Simulation summary

We ran HSE06 on Zn on the Ni site (14-fold site) in Ni$_{3}$B (Cmcm, #63) (1 out of 18) and found that its ΔE$_{sub}$ is -0.15 eV.

When Cu$_{4}$CaSb$_{2}$ (P4$_{2}$/mnm, #136) is calculated with MS0, the DOS within ~0.4 eV of E$_{F}$ is 0.271 states/eV per atom.

When MoW$_{2}$HfSi$_{7}$As (Amm2, #38) (near pair) is calculated with PBEsol (remark: doubtful: the reference from which the result counts may be unsound), the pair binding energy (negative = bound) is 0.020 eV.

We ran r2SCAN on Si on the As site (4-fold site) in NiCoLaAs$_{2}$ (Cmme, #67) (1 out of 12) and found that its ΔE$_{sub}$ is 0.30 eV.

When Al$_{2}$PtSr(11-20) surface (R-3m, #166) (10.8-Å-thick slab) is calculated with HSE06 (remark: doubtful: it includes the strain energy of another functional's geometry), the E$_{surf}$ is 1.16 J/m².

We ran rVV10 on I on the S site (site 1 of 2) in 4Hb-TaS$_{2}$ (P6$_{3}$/mmc, #194) (1 out of 24) and found that its ΔE$_{sub}$ is 0.92 eV.

When a 2D form of PbLu$_{2}$Cl$_{2}$ (R-3m, #166) (1-layer) is calculated with HSE03, the E$_{vac}$ − E$_{VBM}$ is 3.36 eV.

We ran PBEsol+DMFT on Ga on the Sb site in NiAs-type CoSb (1 out of 16) and found that its largest long-lived d-shell local moment in the paramagnetic state is 0.152 μB and its largest instantaneous d-shell magnetic moment is 1.372 μB.